scalar-relativistic Hartree-Fock run on an isolated pair of neutral Zr and Pb atoms, lowest electronic state found, classical scattering by the repulsive part of the potential, by centre-of-mass energy (remark: not checked against measurements) finished: diffusion cross-section Q⁽¹⁾ at E = 100 eV = 5.89 Å², diffusion cross-section Q⁽¹⁾ at E = 300 eV = 3.68 Å², diffusion cross-section Q⁽¹⁾ at E = 1000 eV = 2.08 Å², diffusion cross-section Q⁽¹⁾ at E = 3000 eV = 1.15 Å²
ωB97M-V//PBE0-D3(BJ) run on gas-phase reaction B(NMe2)2(OH) → B(NMe2)2 + OH (remark: not checked against measurements) finished: bond dissociation energy at 298 K (as an enthalpy) = 594.8 kJ/mol, Δ_rG (298 K, 1 bar) = 546 kJ/mol, Δ_rG (500 K, 1 bar) = 513 kJ/mol, Δ_rG (700 K, 1 bar) = 480 kJ/mol
HSE06 (partly with r2SCAN force constants) + T-matrix and Boltzmann transport run on beta-Si3N4, platinum incorporated on the silicon sublattice (PtSi), charge state -4, off-center Pt, free-carrier scattering neglected, defect concentration 1×10²⁰ cm⁻³, directionally averaged (remark: the same calculation in r2SCAN missed its lab check on dopants that give free carriers; the defect's scattering is probably a little low; this method makes the pure crystal's conductivity far too high) finished: κ_lat at 300 K with boundary scattering (L = 20 nm) = 13.9 W/(m·K), κ_lat at 300 K with boundary scattering (L = 100 nm) = 21.6 W/(m·K), κ_lat at 300 K with boundary scattering (L = 1000 nm) = 28.5 W/(m·K)
DFT-LDA run on Pca2₁ ZrO2 with 6.25% La on cation sites, compensated by vacancies on 1.56% of O sites, (111) film, -1% biaxial strain, Zr30La2O63 SQS cell, single domain, axis 1 = long axis, axis 3 ∥ P (fluorite reference) (remark: not checked against measurements) finished: elastic tensor component C44 = 83 GPa, elastic tensor component C55 = 83 GPa, elastic tensor component C66 = 114 GPa
r2SCAN meta-GGA run on K_i in amorphous La2Si2O7, ε_F = E_g/2, referenced to the VBM (remark: not checked against measurements; a learned potential made the glass) finished: thermodynamically stable charge state = 1 e
one-shot HSE06 on r2SCAN+rVV10 orbitals and geometries run on a free-standing (100) film of 8 cation layers cut from anatase (I41/amd) TiO2, 2×1 cell, with 10 H2O taken up on each face per 72 Å² cell (remark: the same calculation in r2SCAN+rVV10 missed its lab check) finished: specific surface energy (mean of both faces, relative to the crystal and free H2O at 0 K) = -0.72 J m⁻², energy of adsorption on the initially bare film, per H2O (negative when energetically favoured) = -0.634 eV
optB88-vdW//rev-vdW-DF2 run on cyclo-[CH2CH2CH2CH2CHCH] on Si-terminated Mo5Si3(110) (remark: the same calculation in rev-vdW-DF2 missed its lab check) finished: adsorption energy (negative values indicate binding) = -1.44 eV, formation energy relative to CH4(g) and H2(g) = 3.77 eV
HSE06 (partly with r2SCAN force constants) + T-matrix and Boltzmann transport run on wurtzite InN [P63mc], As on In's site, charge +2, no free-carrier scattering, averaged over directions (remark: the same calculation in r2SCAN missed its lab check on dopants that give free carriers; the defect's scattering is probably a little low) finished: lattice thermal conductivity at 300 K for a defect concentration of 1 × 10¹⁷ cm⁻³ = 132 W/(m·K), κ_L at 300 K with 1 × 10¹⁸ defects/cm³ = 129 W/(m·K), lattice thermal conductivity at 300 K for a defect concentration of 1 × 10¹⁹ cm⁻³ = 112 W/(m·K), κ_L at 300 K with 1 × 10²⁰ defects/cm³ = 69.3 W/(m·K), phonon thermal conductivity at 300 K and a defect density of 1 × 10²¹ cm⁻³ = 30.4 W/(m·K)
GGA-PBEsol run on hydroxylated (001) surface of monoclinic HfO2 with 7.6 bridging OH groups per nm², band of the O-H stretch of hydrogen-bonded OH bonded to two Hf (the lower in wavenumber of 2 such; one mode per cell) at the reacting site after the step O-H* + HfCl4 → O-HfCl3* + HCl, cell area 1.1 nm² (remark: not checked against measurements; the product may have lower forms; rough, from few k-points) finished: sum of the two in-plane components of the infrared intensity per cell = 3300 km/mol
RPBE//rev-vdW-DF2 run on the reaction cyclo[C(C)CHCHCHCH]* → cyclo[C(C)CCHCHCH]* + H* on Rh(111) finished: forward activation barrier from the adsorbed reactant = 1.01 eV
PBE0-D3(BJ) on r2SCAN+rVV10 geometries run on methyl-terminated OSG (SiCOH) with Me/Si ≈ 0.33 (Si30C10O55H30 cell), reaction Si-CH3 + NH3 → Si-NH2 + CH4 of one molecule with one Si-CH3 bond, single site chosen for a low-energy transition state: bond length 1.83 Å, Si under attack with 3 O and 1 C neighbors, departing C with 3 H and 1 Si neighbors and angles to the bond of 110°, 111° and 112° (remark: barely checked against measurements; the glass is a bond-switching model; probably about 0.2 eV too low, to judge by coupled cluster on molecules) finished: energy of the transition state with respect to the separated reactants (free molecule and glass) = 1.98 eV, activation energy relative to the molecule's lowest-energy state next to the bond = 1.89 eV
PBEsol ΔSCF on r2SCAN+rVV10 geometries run on dried a-SiO2 with strained, exposed Si atoms and 1.4 free OH groups per nm², I atom (in HfI4; bonded to Hf, and to Si of the surface) of reacted HfI4 (inserted into a surface Si-O bond), θ = 0.69 nm⁻² (remark: not checked against measurements; one small patch, and a learned potential made the glass; the surface is metastable, as it has a lower form; other products may be lower) finished: ΔBE(I 3d5/2) vs. I bonded to Hf in HfI4(g) = -0.12 eV
LAK on r2SCAN geometries run on reduced-density amorphous InGaZnO4 (ρ = 5.24 g cm⁻³), O atom (bonded to 2 In and 1 Zn at 2.00 to 2.08 Å), non-defective cell, melt-quench realization 8 (remark: such values missed their lab check; a learned potential made the glass) finished: ¹⁷O QCC (C_Q) = 5.74 MHz
optB88-vdW//rev-vdW-DF2 run on atomic I adsorbed on Ru(0001) (remark: the same calculation in rev-vdW-DF2 missed its lab check) finished: adsorption energy (negative values indicate binding) = -3.61 eV, formation energy relative to HI(g) and H2(g) = -2.53 eV
r2SCAN-D4//ωB97X-D3(BJ) run on gaseous HfF(NH2), name: amidofluorohafnium (remark: not checked against measurements; the spin-orbit correction may lower a closed shell slightly too much) finished: first vertical ionization energy = 7.06 eV, IP_ad = 6.68 eV, vertical EA = 0.46 eV, electron affinity (adiabatic) = 0.48 eV
optB88-vdW//rev-vdW-DF2 run on the reaction Mo(C6H6)(CO)3(g) + 3 N2O(g) → Mo(s) + C6H6(g) + 3 CO2(g) + 3 N2(g) (remark: this method missed its lab check, putting depositions too far uphill) finished: ΔE_elec of reaction = -8.24 eV, Gibbs reaction energy at 200 °C, all gases at 1 bar each = -10.25 eV, Gibbs reaction energy at 300 °C, all gases at 1 bar each = -10.64 eV, Gibbs reaction energy at 400 °C, all gases at 1 bar each = -11.03 eV
rev-vdW-DF2 run on 3-hexyne adsorbed on bare RuO2(110), coverage 0.85 per nm², intact finished: shortest bond length between an C atom of the adsorbate and an O atom of the surface = 1.35 Å
r2SCAN+rVV10 run on bare Cu(111) slab, reaction RuO4 → RuO4* (between the inhibitors) at a full inhibitor layer of 1,2,4-triazole (bound by triazole → C2H2N3* + ½ H2; 5.4 per nm²), 1.48 nm² supercell (remark: not checked against measurements; a structure isn't fully relaxed; the inhibitors move aside, over an unknown barrier) finished: ΔE_rxn (separated reactants → adsorbed products) = -2.31 eV
r2SCAN meta-GGA run on amorphous In-Zn-O with In:Zn = 1:3, O atom (neighbours Zn at 1.88 Å (which has 3 O), Zn at 2.05 Å (4 O), Zn at 2.06 Å (4 O), In at 2.19 Å (6 O); 3.36 Å from the defect) at an O vacancy holding one H (charge +1; as H on metal; the missing O was bonded to 1 In and 3 Zn; nearest metals Zn at 1.9 Å, Zn at 1.9 Å, Zn at 2.5 Å, In at 2.7 Å and In at 3.3 Å) (remark: such values missed their lab check; a learned potential made the glass; the structure isn't a minimum in HSE06) finished: ¹⁷O QCC (C_Q) = -2.55 MHz, η_Q = 0.64
optB88-vdW//rev-vdW-DF2 run on an adlayer of CH3O on Si-terminated TaSi2(10-12), 1.53 nm² cell (remark: not checked against measurements) finished: E_f/adsorbate (mean) at 0.7 per nm², gas references CH4, H2O and H2 = -0.29 eV, E_f/adsorbate (mean) at 2.6 per nm², gas references CH4, H2O and H2 = -0.20 eV, E_f/adsorbate (mean) at 3.9 per nm², gas references CH4, H2O and H2 = -0.17 eV, E_f/adsorbate (mean) at 5.2 per nm², gas references CH4, H2O and H2 = -0.17 eV, E_f/adsorbate (mean) at 6.5 per nm², gas references CH4, H2O and H2 = -0.12 eV
r2SCAN+rVV10 run on rock salt GaN with compensating vacancies on 2.08% of the cation sites and compensating vacancies on 2.08% of the N sites, stress-free, Ga47N47 cell finished: volume per cation site = 18.77 Å^3
r2SCAN+rVV10 run on (OH + H)/Si(100)-(2×1) (one pair per dimer, all OH on one side of the row), surface O atom (bonded to H and Si, and to Al of the adsorbate; donating an H bond to O; level with the adsorbate-free surface's top heavy atom) beside intact adsorbed AlHMe2, θ = 0.85 nm⁻² finished: oxygen–hydrogen bond length = 0.98 Å, oxygen–silicon bond length = 1.73 Å, d(O–Al_ads) = 1.93 Å, length of the hydrogen bond donated to oxygen, measured between H and the acceptor = 2.02 Å
HSE06 + Boltzmann transport with a constant relaxation time run on CaPtGa [Pnma], r2SCAN structure, axes b < a < c (remark: the same calculation in r2SCAN missed its lab check on Hall coefficients for a constant mean free path; the mean Hall coefficient's sign depends on the scattering that is assumed; so anisotropic that a polycrystal's value can lie far from the mean) finished: 295 K ordinary Hall coeff. (low field, B along a, − for electrons, + for holes) = 1.75 ×10⁻¹⁰ m³/C, ordinary Hall effect (OHE) coefficient in a weak b-axis magnetic field at 295 K (negative for electrons) = -0.348 ×10⁻¹⁰ m³/C, weak-field ordinary Hall constant at 295 K for a c-axis field (positive if hole-like) = 0.913 ×10⁻¹⁰ m³/C, ordinary R_H at 295 K (low-field limit, directional average, negative if electron-like) = 0.771 ×10⁻¹⁰ m³/C
r2SCAN-D4/SMD//B3LYP-D4 with no outer waters run on aqueous conversion of [Fe(C6H5O7)(H2O)3]⁻ (octahedral, quintet, ligand bound by 1 alcohol OH and 2 carboxyl O, protonated at coordinated alcohol O) to [Fe(C6H5O7)(H2O)2]⁻ (trigonal bipyramidal, quintet, ligand bound by 1 alcohol OH and 2 carboxyl O, protonated at coordinated alcohol O), balanced by liquid water; ligand, in any protonation state: citrate (remark: not checked against measurements) finished: change in standard Gibbs free energy at 25 °C = 14.8 kJ/mol
vdW-DF2 run on adsorbed N2 on bare Co(0001), non-dissociative adsorption, θ = 1.19 nm⁻² (remark: the same calculation in r2SCAN+rVV10 missed its lab check) finished: E_ads (negative for stable adsorption) = -0.28 eV
r2SCAN meta-GGA run on F_O in amorphous In-Ga-Zn-O (In:Ga:Zn = 2:1:2), oxygen position formerly bound to one gallium (1.90 Å) and three zinc atoms (2.05, 2.05, 2.05 Å) (remark: a learned potential made the glass; not checked against measurements; one site in one model; in a larger cell the conduction band may take its electrons; includes a lasting rearrangement of the glass) finished: (+/−) defect level below the bottom of the conduction band = -1.25 eV
a collision-limit estimate on ωB97M(2)//PBE0-D3(BJ) run on gas-phase reaction Fe(dmbd)(CO)3 → Fe(dmbd)(CO)2 + CO, dmbd: 2,3-dimethylbutadiene (remark: not checked against measurements; far from the other functionals; a ground state's spin is unsure) finished: upper bound on log10(k∞/s⁻¹) at 200 °C = -17.3, upper bound on log10(k∞/s⁻¹) at 300 °C = -10.9, upper bound on log10(k∞/s⁻¹) at 400 °C = -6.4
r2SCAN meta-GGA run on cubic GaAs [F-43m], [221] tensile deformation with full transverse and shear relaxation finished: [1-10] lateral strain at a longitudinal tensile strain of 1% = -0.1 %, [1-10] lateral strain at a longitudinal tensile strain of 2.5% = -0.2 %, [1-10] lateral strain at a longitudinal tensile strain of 5% = -0.3 %, [1-10] lateral strain at a longitudinal tensile strain of 7.5% = -0.3 %, [1-10] lateral strain at a longitudinal tensile strain of 10% = -0.4 %, [1-10] lateral strain at a longitudinal tensile strain of 12.5% = -0.3 %
RPBE run on metal-to-metal interface of fcc Al(111) with an interfacial C dose of 8 × 10¹⁴ at/cm², sequence from the lowest layer up, close-packed rows parallel, top and bottom leads aligned (remark: the same calculation in r2SCAN missed its lab check; an idealized interface; the parted faces rebuild) finished: separation energy per unit area at the weakest plane = 1.70 J m⁻²
DD-PBE0 run on two H at a single O vacancy site in amorphous In Ga Zn oxide with In, Ga and Zn in the atomic ratio 5:1:3, mean over sites, Fermi level at the conduction band minimum, against ½O2 and ½H2 (remark: a learned potential made the glass; not checked against measurements) finished: formation energy in charge state +2 = 2.35 eV, formation energy in charge state 0 = 3.60 eV
r2SCAN+rVV10 run on antipolar orthorhombic Pbca Hf0.5Zr0.5O2 with an aluminum cation fraction of 6.25% and a compensating oxygen-vacancy concentration of 1.56% of O sites, Hf15Zr15Al2O63 SQS supercell, one configuration, matched to the polar phase's (111) plane at +1% biaxial strain, own lowest-energy orientation (remark: not checked against measurements) finished: calculated electronic band gap (counting any defect levels) = 4.24 eV
RPBE run on Cu self-diffusion along the coincidence interface of Cu(111) with Si-terminated 3C-SiC(111), 13:9 lattice match, 13.9° rotation, strains of -1.4% and -1.4% in SiC (remark: the same calculation in r2SCAN missed its lab check; an idealized interface) finished: diffusion barrier of the Cu vacancy along [-101] = 0.54 eV, diffusion barrier of the Cu vacancy along [1-21] = 0.54 eV, E_m^SIA along [-101] for Cu = 0.51 eV, E_m^SIA along [1-21] for Cu = 0.51 eV